According to r2SCAN+U, Y<sub>2</sub>Cu<sub>12</sub>MgO<sub>16</sub> (Fm-3, cubic) has a mass density of 6.06 g/cm^3 and an energy above the convex hull of competing phases of 96 meV/atom.
At the vdW-DF-cx level, TiMo<sub>2</sub>N<sub>2</sub> (R-3m, rhombohedral) shows a mass density of 8.12 g/cm^3, an energy above the convex hull of competing phases of 91 meV/atom and an electronic density of states at the Fermi level N(E<sub>F</sub>) of 0.47 per eV per atom.